Computed values

[r2SCAN+rVV10] Te4Tl2Zn3 [Ibam, No. 72]: density = 6.89 g/cm³, energy above competing phases = 63 meV/atom, cohesive energy = 2.60 eV/atom